Computed values

Q: What does PBEsol+U+V give for strontium chromite (No. 123) (element: Cr)?
A: The mean Hubbard parameter U from linear-response calculations is 7.33 eV, the average metal–ligand intersite Hubbard V from linear response is 1.61 eV and the d character of the VBM (PBEsol+U+V) is 0.0 %.